Simulation summary

formula & space group & system & functional & formation energy [eV] \\
\hline
ferroelectric LiTaO$_3$ & R3c & neutral O self-interstitial, 40-atom cell, chemical potentials of the pure elements & SevenNet-0 (machine-learned potential) & 1.74 \\
hexagonal WSiC$_2$ & P6$_3$mc & neutral W vacancy, 32-atom cell, chemical potentials of the pure elements & SevenNet-l3i5 (machine-learned potential) & 2.60 \\